Calculated properties

gas-phase dissociation Ta(O)Me2⁺ → TaMe2 + O⁺ | ωB97M-V//ωB97X-D3(BJ) (remark: not checked against measurements) | dissociation energy at 0 K 14.58 eV
a parallel bilayer of SnS2 on HfS2 in AbC AbC stacking, sites lettered from the bottom, anions in capitals, strained to a common lattice | rev-vdW-DF2 (remark: not checked against measurements) | electrostatic potential step (vacuum above minus below) -54.0 mV | interlayer shear mode of rigid layers 18.0 cm-1 | interlayer breathing mode of rigid layers 33.0 cm-1
fragmentation pathway [SiH<sub>2</sub>F<sub>2</sub>]⁺ → SiH<sub>2</sub>F + [F]⁺ (gas phase) | ωB97M-V//ωB97X-D3(BJ) (remark: not checked against measurements) | dissociation energy at 0 K 12.21 eV
a-Si<sub>3</sub>N<sub>4</sub> with an areal density of 4.3 per nm² for NH<sub>2</sub> and 4.3 per nm² for NH, reaction [C2H3O2]* + Mo(cht)(CO)3 → [C2H3O2]Mo(cht)(CO)2* + CO (Mo(cht)(CO)3 = tricarbonyl(cycloheptatriene)molybdenum) at a full inhibitor layer of acetic acid (bound by AcOH + NH2* → C2H3O2* + NH3; 4.3 per nm²), less one molecule per cell,, cell footprint 1.16 nm² | ωB97M-V//r2SCAN+rVV10 (remark: not checked against measurements; its edge-sharing tetrahedra may be unusually reactive; one patch of a glass that a learned potential made; the separated products may be too high; the slab has a lower form) | reaction energy (from the separated reactants to the separated products) 0.63 eV
a 3-layer stack of H-MoTe2 in AbA BcB CbC stacking, sites lettered from the bottom, anions in capitals | rev-vdW-DF2 (remark: not checked against measurements) | valence band maximum relative to the vacuum above -5.013 eV | conduction band minimum relative to the vacuum above -4.146 eV
N on O's site with added F near the interface of amorphous Al2O3 on amorphous InGaZnO4, 2.5 Å into the amorphous InGaZnO4 from interface 1 | HSE06 (remark: one site in one model) | net spin moment (charge state +2) 2 μB | largest Hirshfeld spin of one atom, on N (charge state +2) 0.95 μB
Ru(CH<sub>3</sub>)(CO)<sub>2</sub>/Ru(0001) adsorption system | rev-vdW-DF2 (remark: this method missed its lab check) | formation energy (against Ru(s), CH4(g), H2O(g) and H2(g)) 3.17 eV
monoclinic HZO (Pc), (V<sub>Zr</sub>–F<sub>O</sub>) defect complex, polar orthorhombic phase, Hf and Zr in alternate (001) planes, charge -1, on the O site with 2 Hf at 2.04 to 2.13 Å and 1 Zr at 2.17 Å, atom: Hf with 6 O at 2.05 to 2.24 Å and 1 F at 2.13 Å, 2.1 Å from the defect | r2SCAN | Bader charge of Hf (ground state) 2.66 e | change in the Bader charge of Hf (from the perfect crystal) 0.00 e
otherwise H-covered Si(001)-2×1, band of the symmetric Si-H stretch of SiH3 bonded to Si (one mode per cell) at the reacting site after the step Si2H6(g) → Si2H5* + H* (at the two atoms of one dimer (bare Si and bare Ge)), 2.4 nm² cell | r2SCAN+rVV10 (remark: the product may have lower forms) | mean length of the stretching bonds 1.486 Å | Cartesian force constant between the bond's two atoms (along the bond) 16.5 eV/Å²
wurtzite BeO (P63mc), F on O's site | DD-RSH-CAM | distance from the F atom to its nearest neighbour, Be (charge +1) 1.81 Å | displacement of the F atom from the lattice site (charge +1) 0.01 Å | distance from the F atom to its nearest neighbour, Be (charge -1) 1.47 Å | displacement of the F atom from the lattice site (charge -1) 0.82 Å
gas-phase dissociative electron attachment e⁻ + Hf(OMe)4(OH2) → Hf(OMe)4⁻ + H2O | PBE0-D3(BJ)//ωB97X-D3(BJ) (remark: not checked against measurements) | thermochemical threshold energy at 0 K 1.08 eV
orthorhombic Rh<sub>2</sub>Sb (Pnma), after r2SCAN structural relaxation, unit cell with b < a < c | r2SCAN + SOC | product ρλ of resistivity and mean free path (constant mean free path, along a) 29.4 ×10⁻¹⁶ Ω m² | product ρλ of resistivity and mean free path (constant mean free path, along b) 22.2 ×10⁻¹⁶ Ω m² | product ρλ of resistivity and mean free path (constant mean free path, along c) 18.4 ×10⁻¹⁶ Ω m² | product ρλ of resistivity and mean free path (constant mean free path, from the conductivity's mean over directions) 22.5 ×10⁻¹⁶ Ω m²